Computed values

Compound  Symmetry  Case  observed  Functional  Remark  Result
YInSe3  P21/m  (010) surface, 14.5 Å film  -  GGA-PBEsol  doubtful: the cells may differ in a second way, such as a distortion that only some of them made, so their differences needn't come from the stated change  surface energy per unit area 0.49 J m⁻²
W3Cr  Fm-3m, cubic  -  -  r²SCAN  -  electronic DOS in a window of about ±0.2 eV centered on the Fermi energy 0.435 states/eV per atom; avg. Fermi velocity vF 4.410 10⁵ m/s
Al4CO4  Cmc21  P substituting for C, 1 in 6  -  r2SCAN+rVV10  -  substitution energy 2.64 eV
CuAu-ordered copper indium sulfide  P-4m2, tetragonal  Pd_{In}, sublattice concentration 1/8  -  PET-OMat-S (machine-learned potential)  -  substitution energy 1.70 eV
TiSnSe2Te2  P2/m, monoclinic  neutral Sn_{i}, 24-site supercell, all Δμ = 0 relative to the elemental phases  -  r2SCAN+D3(BJ)  -  ΔEf 0.11 eV
SiO2  P6222  -  SiO2 (phase not stated): formation enthalpy -911 kJ/mol  DFT-LDA  doubtful: it includes the strain energy of another functional's geometry  enthalpy of formation -3.03 eV atom⁻¹
FePd6Au5  Cmmm, orthorhombic  -  -  SevenNet-0 (machine-learned potential)  -  B0 152 GPa
RhPt3 (111) surface  Pm-3m, cubic  slab thickness = 4.5 Å  -  GGA-PBEsol  -  surface energy per unit area 2.01 J m⁻²
AuInSn2  R3m  (11-20) surface, 8.7 Å film  -  GGA-PBEsol  -  work function φ 4.10 eV
Pb3O4  P42/mbc  Rh substituting for Pb (6-fold site), 1 in 12  -  DFT-LDA  -  M_tot per cell 0.978 Bohr magnetons; maximum atom-resolved spin moment 0.491 Bohr magnetons
Li2TlI3  P-4m2, tetragonal  -  -  r2SCAN+rVV10  doubtful  orientationally averaged effective hole mass (harmonic average) 0.897 m_0
Cs2NaTlF6  Fm-3m  Si substituting for Tl, 1 in 4  -  TASK  -  maximum atom-resolved spin moment 0.168 Bohr magnetons